First-principles data

[Boltzmann equation in r2SCAN+U] delafossite CuGaO2 (space group R-3m): off-diagonal share of the phonon thermal conductivity at 300 K in an r2SCAN+U BTE calculation = 0.52 %, r2SCAN+U Boltzmann-transport phonon thermal conductivity anisotropy factor (highest/lowest direction) at T = 300 K = 1.74, lattice thermal conductivity along the least conductive direction at 300 K (BTE, r2SCAN+U) = 23.47 W m⁻¹ K⁻¹, mean phonon Γ/ω (r2SCAN+U, 300 K) = 1.9 %, average lattice thermal conductivity at 300 K (r2SCAN+U) = 29.25 W m⁻¹ K⁻¹
[Boltzmann equation in r2SCAN+U] Ni1 O10 P2 Ti2 (space group P2₁/c): off-diagonal share of the phonon thermal conductivity at 300 K in an r2SCAN+U BTE calculation = 9.38 %, mean fractional linewidth ⟨Γ/ω⟩ at T = 300 K from the r2SCAN+U phonon Boltzmann equation = 1.55 %
[Boltzmann equation in r2SCAN+U] lithium nickel vanadate (space group Imma): off-diagonal share of the phonon thermal conductivity at 300 K in an r2SCAN+U BTE calculation = 5.48 %, mean fractional linewidth ⟨Γ/ω⟩ at T = 300 K from the r2SCAN+U phonon Boltzmann equation = 2.37 %
[Boltzmann equation in r2SCAN+U] double perovskite strontium copper tellurate: off-diagonal share of the phonon thermal conductivity at 300 K in an r2SCAN+U BTE calculation = 12.56 %, mean fractional linewidth ⟨Γ/ω⟩ at T = 300 K from the r2SCAN+U phonon Boltzmann equation = 4.03 %
[Boltzmann equation in r2SCAN+U+rVV10] B2 O4 V1 (space group C2/c): off-diagonal share of the phonon thermal conductivity at 300 K in an r2SCAN+U BTE calculation = 0.80 %, mean fractional linewidth ⟨Γ/ω⟩ at T = 300 K from the r2SCAN+U phonon Boltzmann equation = 0.46 %
[Boltzmann equation in r2SCAN+U] huntite-type NdCr₃(BO₃)₄: off-diagonal share of the phonon thermal conductivity at 300 K in an r2SCAN+U BTE calculation = 5.47 %, mean fractional linewidth ⟨Γ/ω⟩ at T = 300 K from the r2SCAN+U phonon Boltzmann equation = 1.02 %
[Boltzmann equation in r2SCAN+U] SrCuO2 (space group Cmcm): off-diagonal share of the phonon thermal conductivity at 300 K in an r2SCAN+U BTE calculation = 3.67 %, mean fractional linewidth ⟨Γ/ω⟩ at T = 300 K from the r2SCAN+U phonon Boltzmann equation = 2.20 %
[Boltzmann equation in r2SCAN+U] Ba2 Mn1 O3 (space group C2/c): off-diagonal share of the phonon thermal conductivity at 300 K in an r2SCAN+U BTE calculation = 19.00 %, mean phonon Γ/ω (r2SCAN+U, 300 K) = 3.9 %
[Boltzmann equation in r2SCAN+U] LaMoO3 (space group Pnma): off-diagonal share of the phonon thermal conductivity at 300 K in an r2SCAN+U BTE calculation = 7.17 %, mean fractional linewidth ⟨Γ/ω⟩ at T = 300 K from the r2SCAN+U phonon Boltzmann equation = 2.20 %
[Boltzmann equation in r2SCAN+U] La438 (space group I4/mmm): off-diagonal share of the phonon thermal conductivity at 300 K in an r2SCAN+U BTE calculation = 9.00 %, mean phonon Γ/ω (r2SCAN+U, 300 K) = 2.9 %
[Boltzmann equation in r2SCAN+U] Gd1 Mo4 O16 Rb5 (space group P2/m): off-diagonal share of the phonon thermal conductivity at 300 K in an r2SCAN+U BTE calculation = 49.23 %, mean fractional linewidth ⟨Γ/ω⟩ at T = 300 K from the r2SCAN+U phonon Boltzmann equation = 7.95 %
[Boltzmann equation in r2SCAN+U] tetragonal spinel manganese orthotitanate: off-diagonal share of the phonon thermal conductivity at 300 K in an r2SCAN+U BTE calculation = 9.69 %, mean fractional linewidth ⟨Γ/ω⟩ at T = 300 K from the r2SCAN+U phonon Boltzmann equation = 3.10 %
[Boltzmann equation in r2SCAN+U] MoO(PO4) (space group Cc): off-diagonal share of the phonon thermal conductivity at 300 K in an r2SCAN+U BTE calculation = 5.25 %, mean fractional linewidth ⟨Γ/ω⟩ at T = 300 K from the r2SCAN+U phonon Boltzmann equation = 1.69 %
[Boltzmann equation in r2SCAN+U] Ti2V4O9 (space group P-3c1): off-diagonal share of the phonon thermal conductivity at 300 K in an r2SCAN+U BTE calculation = 4.09 %, mean fractional linewidth ⟨Γ/ω⟩ at T = 300 K from the r2SCAN+U phonon Boltzmann equation = 1.04 %
[Boltzmann equation in r2SCAN+U] Cu3 Mg1 O14 V4 (space group P1): off-diagonal share of the phonon thermal conductivity at 300 K in an r2SCAN+U BTE calculation = 38.92 %, mean fractional linewidth ⟨Γ/ω⟩ at T = 300 K from the r2SCAN+U phonon Boltzmann equation = 4.58 %
[Boltzmann equation in r2SCAN+U] Al1 Cr1 O8 W2 (space group P2/c): off-diagonal share of the phonon thermal conductivity at 300 K in an r2SCAN+U BTE calculation = 4.21 %, mean fractional linewidth ⟨Γ/ω⟩ at T = 300 K from the r2SCAN+U phonon Boltzmann equation = 1.20 %
[Boltzmann equation in r2SCAN+U+rVV10] bismuth tetroxide (space group C2/c): off-diagonal share of the phonon thermal conductivity at 300 K in an r2SCAN+U BTE calculation = 5.52 %, lattice thermal conductivity along the least conductive direction at 300 K (BTE, r2SCAN+U) = 3.79 W m⁻¹ K⁻¹, r2SCAN+U Boltzmann-transport phonon thermal conductivity anisotropy factor (highest/lowest direction) at T = 300 K = 1.74, mean fractional linewidth ⟨Γ/ω⟩ at T = 300 K from the r2SCAN+U phonon Boltzmann equation = 2.03 %, average lattice thermal conductivity at 300 K (dispersion-corrected r2SCAN+U) = 4.9 W m⁻¹ K⁻¹
[Boltzmann equation in r2SCAN+U] Ca1 Fe1 O10 Si4 (space group P4/ncc): off-diagonal share of the phonon thermal conductivity at 300 K in an r2SCAN+U BTE calculation = 49.62 %, mean fractional linewidth ⟨Γ/ω⟩ at T = 300 K from the r2SCAN+U phonon Boltzmann equation = 6.42 %
[Boltzmann equation in r2SCAN+U] Mn2 O5 Sr2 (space group Pbam): off-diagonal share of the phonon thermal conductivity at 300 K in an r2SCAN+U BTE calculation = 8.59 %, mean fractional linewidth ⟨Γ/ω⟩ at T = 300 K from the r2SCAN+U phonon Boltzmann equation = 2.19 %
[Boltzmann equation in r2SCAN+U] gallium antimonate (space group Cmmm): off-diagonal share of the phonon thermal conductivity at 300 K in an r2SCAN+U BTE calculation = 1.00 %, r2SCAN+U Boltzmann-transport phonon thermal conductivity anisotropy factor (highest/lowest direction) at T = 300 K = 2.34, lattice thermal conductivity along the least conductive direction at 300 K (BTE, r2SCAN+U) = 18.95 W m⁻¹ K⁻¹, mean fractional linewidth ⟨Γ/ω⟩ at T = 300 K from the r2SCAN+U phonon Boltzmann equation = 0.90 %, average lattice thermal conductivity at 300 K (r2SCAN+U) = 33.3 W m⁻¹ K⁻¹
[Boltzmann equation in r2SCAN+U] ferberite (iron(II) tungstate) (space group P2/c): off-diagonal share of the phonon thermal conductivity at 300 K in an r2SCAN+U BTE calculation = 7.87 %, mean fractional linewidth ⟨Γ/ω⟩ at T = 300 K from the r2SCAN+U phonon Boltzmann equation = 2.42 %
[Boltzmann equation in r2SCAN+U] Mg1 O9 V4 (space group P4/n): off-diagonal share of the phonon thermal conductivity at 300 K in an r2SCAN+U BTE calculation = 37.65 %, mean fractional linewidth ⟨Γ/ω⟩ at T = 300 K from the r2SCAN+U phonon Boltzmann equation = 6.53 %
[Boltzmann equation in r2SCAN+U] pyrophanite (MnTiO3) (space group R-3): off-diagonal share of the phonon thermal conductivity at 300 K in an r2SCAN+U BTE calculation = 6.02 %, mean phonon Γ/ω (r2SCAN+U, 300 K) = 2.5 %
[Boltzmann equation in r2SCAN+U] Mn1 O6 Te1 Zn1 (space group P-31c): off-diagonal share of the phonon thermal conductivity at 300 K in an r2SCAN+U BTE calculation = 3.42 %, mean fractional linewidth ⟨Γ/ω⟩ at T = 300 K from the r2SCAN+U phonon Boltzmann equation = 1.36 %
[Boltzmann equation in r2SCAN+U] Cu1 Hg1 Mn2 O6 (space group C2/m): off-diagonal share of the phonon thermal conductivity at 300 K in an r2SCAN+U BTE calculation = 0.74 %, mean fractional linewidth ⟨Γ/ω⟩ at T = 300 K from the r2SCAN+U phonon Boltzmann equation = 0.97 %
[Boltzmann equation in r2SCAN+U] Fe1 Nd3 O6 (space group Cmc2₁): off-diagonal share of the phonon thermal conductivity at 300 K in an r2SCAN+U BTE calculation = 8.00 %, mean phonon Γ/ω (r2SCAN+U, 300 K) = 2.2 %
[Boltzmann equation in r2SCAN+U] manganese gallate (space group Imma): off-diagonal share of the phonon thermal conductivity at 300 K in an r2SCAN+U BTE calculation = 2.82 %, mean fractional linewidth ⟨Γ/ω⟩ at T = 300 K from the r2SCAN+U phonon Boltzmann equation = 1.89 %
[Boltzmann equation in r2SCAN+U] Ga2VO4 (space group Imma): off-diagonal share of the phonon thermal conductivity at 300 K in an r2SCAN+U BTE calculation = 1.60 %, mean fractional linewidth ⟨Γ/ω⟩ at T = 300 K from the r2SCAN+U phonon Boltzmann equation = 1.10 %
[Boltzmann equation in r2SCAN+U] nickel metavanadate (space group C2/m): off-diagonal share of the phonon thermal conductivity at 300 K in an r2SCAN+U BTE calculation = 10.00 %, mean fractional linewidth ⟨Γ/ω⟩ at T = 300 K from the r2SCAN+U phonon Boltzmann equation = 3.60 %
[Boltzmann equation in r2SCAN+U] LuTiO3 (space group Pnma): off-diagonal share of the phonon thermal conductivity at 300 K in an r2SCAN+U BTE calculation = 11.09 %, mean phonon Γ/ω (r2SCAN+U, 300 K) = 2.5 %
[Boltzmann equation in r2SCAN+U] Ba1 Mn2 O4 (space group P2₁/m): off-diagonal share of the phonon thermal conductivity at 300 K in an r2SCAN+U BTE calculation = 8.00 %, mean phonon Γ/ω (r2SCAN+U, 300 K) = 2.7 %
[Boltzmann equation in r2SCAN+U] manganese tellurite (space group Pnma): off-diagonal share of the phonon thermal conductivity at 300 K in an r2SCAN+U BTE calculation = 19.05 %, mean fractional linewidth ⟨Γ/ω⟩ at T = 300 K from the r2SCAN+U phonon Boltzmann equation = 4.35 %